Simulation summary

compound; symmetry; system; functional; remark; result; measured
stannite Cu2CdSnSe4; I-42m; -; HSE; doubtful; theoretical widest band gap in the vicinity of the Fermi level 0.619 eV; band gap 0.94 eV (stannite, 300 K, direct, average or recommended value)
alpha-V2O5; -; Br-on-O substitution (1-fold site), substitution level 1/20; HSE; -; "theoretical widest band gap in the vicinity of the Fermi level 1.359 eV; theoretical HOMO-LUMO energy gap ΔEHL 0.989 eV; total spin moment per cell 1 μ_B; max. atomic spin moment ms 0.862 μ_B"; undoped V2O5 (Pmmn): band gap 2.2 eV
Se2S; P2_1, #4; -; HSE06+D3(BJ); -; "theoretical widest band gap in the vicinity of the Fermi level 2.245 eV; theoretical HOMO-LUMO energy gap ΔEHL 2.245 eV"; -
Ga7AlP8; Cm, #8; B-on-Ga substitution (site 2 of 7), x_B = 7.14%; revPBE0; -; "theoretical widest band gap in the vicinity of the Fermi level 2.106 eV; theoretical HOMO-LUMO energy gap ΔEHL 2.106 eV"; -